Ga4Al3PAs6 (R3m) by PET-OMat-S+D3(BJ) (machine-learned potential) -> bulk modulus B 71 GPa